{"compound": "tetragonal Ni6InGa", "space_group": "P4/mmm", "system": "neutral antisite gallium on the indium sublattice, 32-atom cell, μ_i = μ_i(pure element)", "method": "DFT (r2SCAN)", "formation energy E_f [eV]": -0.80}
{"compound": "trigonal Nb3Mo3CN5", "space_group": "P3m1", "system": "neutral antisite carbon on the nitrogen sublattice (site 5 of 5), 48-atom cell, μ_i = μ_i(pure element)", "method": "DFT (r2SCAN)", "formation energy E_f [eV]": 0.74}
{"compound": "hexagonal Y6FeIn2", "space_group": "P-62m", "system": "neutral vacant indium site, 27-atom cell, μ_i = μ_i(pure element)", "method": "DFT (r2SCAN)", "remark": "doubtful: it includes the strain energy of another functional's geometry", "formation energy E_f [eV]": 3.06}
{"compound": "monoclinic Ba4Bi2S", "space_group": "C2/m", "system": "neutral interstitial sulfur, 28-atom cell, μ_i = μ_i(pure element)", "method": "revTPSS", "remark": "doubtful: it includes the strain energy of another functional's geometry", "formation energy E_f [eV]": -1.97}
{"compound": "InGa2AlSb4", "space_group": "Amm2", "system": "neutral Sb-on-In antisite, 32-atom cell, from the pure elements", "method": "SevenNet-0+D3(BJ) (machine-learned potential)", "formation energy E_f [eV]": 0.80}
{"compound": "tetragonal MgLa2Y", "space_group": "P4mm", "system": "neutral antisite yttrium on the lanthanum sublattice (next to 8 La and 4 Y), 32-atom cell, μ_i = μ_i(pure element)", "method": "hybrid DFT (HSE06)", "remark": "doubtful: it includes the strain energy of another functional's geometry", "formation energy E_f [eV]": 0.04}
{"compound": "orthorhombic PbN2S2", "space_group": "P212121", "system": "neutral antisite sulfur on the lead sublattice, 40-atom cell, μ_i = μ_i(pure element)", "method": "mBEEF", "remark": "doubtful: it includes the strain energy of another functional's geometry", "formation energy E_f [eV]": 2.43}
{"compound": "Al7As3Sb4", "space_group": "R3m", "system": "neutral Sb-on-As antisite (site 2 of 3), 42-atom cell, from the pure elements", "method": "DFT (LDA)", "remark": "doubtful: it includes the strain energy of another functional's geometry", "formation energy E_f [eV]": 0.35}
{"compound": "YbCu4Cd", "space_group": "F-43m", "system": "neutral H interstitial, 24-atom cell, from the pure elements", "method": "DFT-PBEsol", "formation energy E_f [eV]": 0.18}
{"compound": "cubic LaCu4In", "space_group": "F-43m", "system": "neutral vacant lanthanum site, 24-atom cell, μ_i = μ_i(pure element)", "method": "DFT-PBEsol", "formation energy E_f [eV]": 2.29}
{"compound": "tetragonal Y2IrPt3Al4", "space_group": "P-4m2", "system": "neutral antisite platinum on the iridium sublattice, 40-atom cell, μ_i = μ_i(pure element)", "method": "r2SCAN+SOC", "remark": "doubtful: it includes the strain energy of another functional's geometry", "formation energy E_f [eV]": -0.36}
{"compound": "monoclinic silicon", "space_group": "P21/m", "system": "neutral lattice vacancy (site 3 of 9), 36-atom cell, μ_i = μ_i(pure element)", "method": "GFN1-xTB (tight binding)", "remark": "doubtful: the cell, or its vacuum, may be too small for this result", "formation energy E_f [eV]": 2.68}
{"compound": "orthorhombic Zr4CuC2", "space_group": "Cmcm", "system": "neutral antisite copper on the zirconium sublattice (next to 3 C), 28-atom cell, μ_i = μ_i(pure element)", "method": "PET-OMat-S (machine-learned potential)", "formation energy E_f [eV]": 2.60}
{"compound": "hexagonal Mg3YZn3", "space_group": "P63/m", "system": "neutral antisite magnesium on the yttrium sublattice, 28-atom cell, μ_i = μ_i(pure element)", "method": "SOGGA", "formation energy E_f [eV]": 0.98}
{"compound": "tetragonal Y2Ni4AuAs3", "space_group": "P-4m2", "system": "neutral vacant yttrium site, 30-atom cell, μ_i = μ_i(pure element)", "method": "r2SCAN+rVV10", "formation energy E_f [eV]": 4.49}
{"compound": "trigonal Sr3Ti2SnO9", "space_group": "P-3m1", "system": "neutral antisite titanium on the strontium sublattice (site 1 of 2), 30-atom cell, μ_i = μ_i(pure element)", "method": "hybrid DFT (HSE06)", "remark": "doubtful: it includes the strain energy of another functional's geometry", "formation energy E_f [eV]": 3.93}
{"compound": "tetragonal La2Au4AgGe3", "space_group": "P-4m2", "system": "neutral vacant germanium site (5-fold site), 30-atom cell, μ_i = μ_i(pure element)", "method": "r2SCAN+rVV10+SOC", "remark": "doubtful: it includes the strain energy of another functional's geometry", "formation energy E_f [eV]": 0.96}
{"compound": "Zr3W3N4", "space_group": "C2", "system": "neutral Zr-on-W antisite (site 2 of 2), 30-atom cell, from the pure elements", "method": "PET-OMAD-S (machine-learned potential)", "formation energy E_f [eV]": -2.58}
{"compound": "monoclinic LaBiO3", "space_group": "P21/c", "system": "neutral interstitial oxygen, 40-atom cell, μ_i = μ_i(pure element)", "method": "DFT-PBEsol", "formation energy E_f [eV]": 0.00}
{"compound": "trigonal HfMoN", "space_group": "P3m1", "system": "neutral vacant nitrogen site, 27-atom cell, μ_i = μ_i(pure element)", "method": "PET-OMAD-S (machine-learned potential)", "formation energy E_f [eV]": 2.83}
{"compound": "tetragonal SrRuZnP", "space_group": "P4/nmm", "system": "neutral vacant strontium site, 32-atom cell, μ_i = μ_i(pure element)", "method": "hybrid DFT (HSE06)", "remark": "doubtful: it includes the strain energy of another functional's geometry", "formation energy E_f [eV]": 2.56}
{"compound": "monoclinic Si4C", "space_group": "C2/m", "system": "neutral vacant silicon site (site 2 of 4), Si-rich environment, 30 atoms per supercell", "method": "DFT (r2SCAN)", "formation energy E_f [eV]": 2.20}
{"compound": "AuAgCu2", "space_group": "P4/mmm", "system": "neutral Cu vacancy, 32-atom cell, from the pure elements", "method": "TM", "remark": "doubtful: it includes the strain energy of another functional's geometry", "formation energy E_f [eV]": 0.92}
{"compound": "Ti5Te8", "space_group": "C2/m", "system": "neutral Ti vacancy (7-fold site), 26-atom cell, Te-rich", "method": "DFT (r2SCAN)", "formation energy E_f [eV]": -0.09}
{"compound": "tetragonal MgSc2RuC", "space_group": "P4/mmm", "system": "neutral vacant scandium site, 30-atom cell, μ_i = μ_i(pure element)", "method": "MACE-MPA-0 (machine-learned potential)", "formation energy E_f [eV]": 2.58}
{"compound": "MnHfF6", "space_group": "Fm-3m", "system": "neutral Mn vacancy, 32-atom cell, from the pure elements", "method": "hybrid DFT (HSE06)", "remark": "doubtful: it includes the strain energy of another functional's geometry", "formation energy E_f [eV]": 10.27}
{"compound": "YCu3O4", "space_group": "Pm-3n", "system": "neutral C interstitial, 32-atom cell, from the pure elements", "method": "SevenNet-0 (machine-learned potential)", "formation energy E_f [eV]": 2.70}
{"compound": "monoclinic YSc4In3N8", "space_group": "C2/m", "system": "neutral vacant nitrogen site (next to 2 In, 2 Sc and 2 Y), 32-atom cell, μ_i = μ_i(pure element)", "method": "hybrid DFT (HSE06)", "remark": "doubtful: it includes the strain energy of another functional's geometry", "formation energy E_f [eV]": 2.70}
{"compound": "YFeB", "space_group": "P4/nmm", "system": "neutral Y vacancy, 24-atom cell, from the pure elements", "method": "DFT-PBEsol", "formation energy E_f [eV]": 3.34}
{"compound": "tetragonal Fe3Co", "space_group": "I4/mmm", "system": "neutral vacant iron site (site 2 of 3), Fe-rich environment, 32 atoms per supercell", "method": "DFT-PBEsol", "formation energy E_f [eV]": 2.41}
{"compound": "rhombohedral CaAgF3", "space_group": "R3c", "system": "neutral vacant calcium site, 30-atom cell, μ_i = μ_i(pure element)", "method": "r2SCAN+rVV10", "remark": "doubtful: it includes the strain energy of another functional's geometry", "formation energy E_f [eV]": 10.34}
{"compound": "In5AlAs6", "space_group": "Pm", "system": "neutral As interstitial, 24-atom cell, from the pure elements", "method": "PBEsol+D3(BJ)", "remark": "doubtful: it includes the strain energy of another functional's geometry", "formation energy E_f [eV]": 2.35}